ordered BaMg0.5Zn1.5Al2 (space group P-4m2) by DFT (r2SCAN) => mean atomic volume 24 Å^3/atom